Simulation summary

Task: estimate the r2SCAN meta-GGA result for a random alloy of Fe1−xCrx (x = 0.25) (#229) (remark: One of its two starts of the spins gave no result, and may have been far lower, so its energies are only upper limits).
Answer: enthalpy of mixing 110.6 meV atom⁻¹, alloy interaction parameter 0.590 eV per shared site, net spin magnetic moment per atom 1.62 μB/atom, mass density 7.65 g/cm^3 and volume expansion relative to Vegard's rule -1.3 %